crystal & space group & system & method & result \\
\hline
SrYMg4Pt2 & Amm2 & +2% uniaxial strain along [100] & r²SCAN & longest distance from Y to its first shell of neighbours 3.492 Å; mean transverse strain -0.588 % \\
Y2TaN3O & Immm & at 10 GPa & HSE & longest distance from Y to its first shell of neighbours 2.152 Å; change in volume -4.343 % \\
Y₃GaO₆ & Cmc2₁ & ε_[100] = +2.4%, uniaxial & HSE & longest distance from Y to its first shell of neighbours 2.573 Å; mean transverse strain -0.531 % \\
Y₂S₃ & Fddd & under biaxial strain of +1% in the (001) plane & r²SCAN & longest distance from Y to its first shell of neighbours 2.808 Å; strain normal to the (001) plane -0.564 % \\